First-principles data

crystal	space group	system	method	remark	top zone-centre optical mode [cm-1]
PbMgSe2	No. 160	-	LDA	without LO-TO splitting	276
Sb4S3Te3	C2/m	-	MACE-MPA-0+D3(BJ) (machine-learned potential)	without LO-TO splitting	238
MoSnLi2O6	No. 148	-4.5% biaxial strain parallel to (0001)	PET-OMAD-S (machine-learned potential)	without LO-TO splitting	848
NaCuCl2	P4/mmm	-	PET-OMat-S (machine-learned potential)	without LO-TO splitting	264
Si2GeO6	No. 5	-0.8% biaxial strain parallel to (010)	rigid-ion Morse (force field)	without LO-TO splitting	1048
hcp Rh	No. 194	-	PBE	without LO-TO splitting	238
Ga2Pt4FeRe	No. 166	-	PET-OMat-S (machine-learned potential)	without LO-TO splitting	243
HfCe3O8	No. 12	-	MACE-MPA-0+D3(BJ) (machine-learned potential)	without LO-TO splitting	569